DFT results

alpha-cristobalite SiO2 (101) surface carrying 4.9 × 10¹⁴ single silanols/cm², band of the rock of OH2 bonded to La (mixed with the wag of OH2 bonded to La; one mode per cell) at the reacting site before the step La-O-H* + HfCl4 → La-O-HfCl3* + HCl (earlier: LaCp3 binds at O-H and loses Cp as CpH, then H2O replaces the grafted group's Cp with OH, releasing CpH (twice)), 1.6 nm² surface cell | r2SCAN+rVV10 (remark: other bonds also changed, which the equation doesn't show; less sure, as it couples to atoms that were held) | band composition (share of the assigned motion): 42 %